Calculations on SnGe2SiTe2S6 (P1) with PBEsol yield a mixing energy relative to SnGe₂SiTe₈ and SnGe₂SiS₈ in the P4̄ structure of 13.48 meV atom⁻¹.